Calculated properties

With RPBE, we obtain for tantalum trialuminide [I4/mmm, No. 139] (D022 structure, in biaxial tension in (110), equal strains in the plane, free along its normal) (remark: not checked against measurements; in r2SCAN an instability sets in before the peak) an ideal biaxial strength (first peak of the true stress) of 22.5 GPa and an engineering biaxial strain at the peak stress of 18 %.
With r2SCAN, we obtain for an In atom (bonded to 4 O; to 5 O without the defect; 2.57 Å from the defect) at an O vacancy (charge 0; the missing O was bonded to 1 In and 3 Zn; nearest metals Zn at 1.7 Å, Zn at 1.9 Å, Zn at 2.0 Å, In at 2.6 Å and Zn at 3.1 Å) in In-Zn-O in the amorphous phase (In:Zn at. ratio 1:5) (remark: not checked against measurements; a learned potential made the glass; it may ionize in a larger cell; with the core hole its sign may differ) an initial-state In 1s binding-energy shift (relative to its element's mean in the defect-free film) of 0.27 eV and an initial-state In 1s binding-energy shift (relative to the same atom without the defect) of 0.32 eV.
With r2SCAN, we obtain for a nearest-neighbor S_N–Ti_Al pair in aluminium nitride (in its lowest form at each charge) (remark: the pair may not be bound; not checked against measurements) a relaxation volume (charge +2, Fermi level at the valence band top) of 15.1 Å³, a relaxation volume (charge +2, Fermi level at the conduction band bottom) of 28.6 Å³, a slope of the formation energy with tensile biaxial strain in the (001) plane (charge +2, Fermi level at the valence band top) of -194 meV/% and a slope of the formation energy with tensile strain under uniaxial stress along [100] (charge +2, Fermi level at the valence band top) of -69 meV/%.
With HSE06, we obtain for Ag on Ge's site in diamond-cubic Ge [Fd-3m] (at the measured lattice, charge -2, spin 1/2, about Cs symmetry, nucleus: Ge with 3 Ge at 2.41 to 2.45 Å and 1 Ag at 2.43 Å, 3.95 Å from the atom with the most spin, mean of 2 alike) (remark: probably depends on the cell's size; sensitive to the k-mesh) a net spin on the atom (in its Voronoi cell) of 0.056 electrons, a net s spin on the atom (in its PAW sphere) of 0.006 electrons, a net p spin on the atom (in its PAW sphere) of 0.025 electrons and a net d spin on the atom (in its PAW sphere) of 0.002 electrons.
With a mean-field microkinetic model on r²SCAN+rVV10//rev-vdW-DF2 (worse than guessing on published processes), we obtain for thermal ALD of Mo on Mo(111) using MoO2I2 and H2 (doses: 10 Pa for 2 s then 100 Pa for 10 s, with 5 s purges) (remark: this model missed its lab check; a real surface may go on oxidising; self-limited growth; the precursor alone deposits more if its residues can form a compound) a net Mo growth per cycle (400 °C) of 3.6 atoms/nm².
With PBEsol on HSE06 geometries, we obtain for a nearest-neighbor Cl_O–Mg_Zr pair in monoclinic zirconium(IV) oxide [P21/c, No. 14] (charge 0, spin 1/2, on the O site with 3 Zr at a mean 2.09 Å, about C1 symmetry, nucleus: O with 3 Zr at 2.06 to 2.17 Å, 2.56 Å from the atom with the most spin) (remark: this charge is never the stable one; the sign means little, as η is near 1) a quadrupole coupling eQVzz/h of ¹⁷O of 1.31 MHz.
Calculations on the reaction Al(iPr-amd)I2* → AlI2* + iPr-amd* on Al/Cu-terminated η2-CuAl(001) (axes b < c < a) (iPr-amd: N,N'-diisopropylacetamidinate) with r²SCAN+rVV10//rev-vdW-DF2 (remark: this method puts whole depositions too far uphill) yield a reaction energy (each species adsorbed separately) of -0.10 eV.
With r²SCAN on r²SCAN+rVV10 geometries, we obtain for a C atom (in C4H13N2OSn; bonded to 3 H and N; one of 4 alike) of the adsorbed product of the step O-Sn(NMe2)3* + H2O → O-Sn(NMe2)2(OH)* + HNMe2 (earlier: Sn(NMe2)4 binds at O-H and loses NMe2 as HNMe2) on hydroxylated β-Ga2O3(010), with 5.8 terminal OH and 5.8 bridging OH per nm² (coverage 0.73 per nm²) (remark: the product may have lower forms) a Bader charge of C (ground state) of 0.37 e, a Bader charge of C (with the core hole, counting its charge) of -0.74 e, an adsorbate's gain of Bader electrons with the core hole (which overstates the charge transfer) of 0.17 and a range of the initial-state C 1s shifts over the like atoms (highest less lowest) of 0.14 eV.
Calculations on a shorted capacitor of tetragonal (P4mm) BaTiO3 (001) on SrO-ended SrRuO3(001) and under Ag(001) (17 cation planes thick, ending in TiO2, cubic perovskite SrRuO3 and fcc Ag strained to fit the film, abrupt single-domain model, polarized away from the top interface) with LDA on r²SCAN+rVV10 geometries (remark: the same calculation in HSE06 missed its lab check; sensitive to spin; carriers spilled into the film in r2SCAN+rVV10, so barriers and fields reflect a pinned band edge, not the interface) yield an electron barrier (interface that the polarization points away from) of -0.08 eV, an electron barrier (interface that the polarization points toward) of 0.00 eV, a hole barrier (interface that the polarization points away from) of 1.86 eV and a hole barrier (interface that the polarization points toward) of 1.78 eV.
Calculations on a Zn atom (bonded to 4 O; 3.00 Å from the defect) at an O vacancy with one H 2.3 Å away (charge -1; as H on metal; the missing O was bonded to 3 In and 1 Ga; the metals nearest to the vacant site are Ga at 1.8 Å, In at 2.1 Å, In at 2.3 Å, In at 2.7 Å and Zn at 3.0 Å) in non-crystalline In–Ga–Zn oxide with [In]:[Ga]:[Zn] = 3:1:2 with LAK on r²SCAN geometries (remark: such values missed their lab check; a learned potential made the glass; the structure isn't a minimum in HSE06; it may ionize in a larger cell; metals trap two of the electrons, and in HSE06 such forms are almost never as stable as charge +1) yield a quadrupole coupling C_Q of ⁶⁷Zn of 28.0 MHz.
Calculations on a nearest-neighbor F_O–Ge_La pair in hexagonal lanthanum sesquioxide [P-3m1, No. 164] (charge -1, spin 1/2, on the O site with 4 La at a mean 2.39 Å, about C1 symmetry, nucleus: Ge with 2 O at 1.93 to 1.99 Å and 1 La at 3.24 Å, part of the defect and with the most spin) with r²SCAN on HSE06 geometries (remark: this charge is never the stable one; the sign means little, as η is near 1) yield a quadrupole coupling eQVzz/h of ⁷³Ge of 48.8 MHz.
With detailed balance with unit sticking on optB88-vdW//rev-vdW-DF2, we obtain for Al(N(CH3)2)2(acac) on Al/Ru-terminated RuAl(110) (acac: acetylacetonate) (remark: the same calculation in rev-vdW-DF2 missed its lab check on binding energies) a log10 of the desorption rate constant in s⁻¹ (200 °C) of -7.8, a log10 of the desorption rate constant in s⁻¹ (300 °C) of -2.5 and a log10 of the desorption rate constant in s⁻¹ (400 °C) of 1.2.
Calculations on a single Ta adatom on Al(111) under 1.5% of biaxial compression with PBEsol (remark: the same calculation in r2SCAN+rVV10 missed its lab check on metal adatoms) yield an adsorption energy from the free atom (negative if bound) of -5.235 eV.
With r²SCAN with HSE06 band edges, we obtain for the point defect Bi_Mg in rutile magnesium difluoride [P42/mnm, No. 136] (remark: spin-orbit coupling matters here, and is left out; an unsure finite-size correction; the carriers may be the host's own; a charge may not be stable; the host's gap may be too narrow) a transition level above valence band (+2/+1) of 0.60 eV and a transition level below conduction band (+2/+1) of 8.86 eV.
With r2SCAN, we obtain for a nearest-neighbor C_As–V_As pair in aluminium arsenide (charge 0, atom: Al with 1 C at 1.95 Å and 2 As at 2.46 Å, 1.9 Å from the defect) a Bader charge of Al (ground state) of 1.98 e and a change in the Bader charge of Al (from the perfect crystal) of -0.01 e.
With rev-vdW-DF2, we obtain for HCHO on the (0001) face of ruthenium precovered by N,N′-dimethylacetamidinate at 3.1 per nm² (1.59 nm² cell, Me-amd: N,N'-dimethylacetamidinate) a shortest bond from adsorbate C to surface Ru of 2.25 Å, a shortest bond from adsorbate O to surface Ru of 2.07 Å, a C-H bond length within the adsorbate of 1.14 Å and a C-O bond length within the adsorbate of 1.33 Å.